HISS run on tetragonal ScZrSi2Bi2 (space group P4mm) finished: lowest Γ-point phonon frequency excluding acoustic modes (imaginary reported as negative) = 75.64 1/cm
r2SCAN+D3(BJ) run on Sr2GeO4 (space group Ama2) (remark: without LO-TO splitting) finished: highest-frequency Γ mode without LO–TO splitting = 751 1/cm
revTPSS run on cubic MgScPdCu (space group F-43m) finished: mean atomic volume = 16.3 Å3/atom
r2SCAN meta-GGA run on monoclinic InGaSe2I2 (space group Cm) finished: calculated bandgap energy = 1.48 eV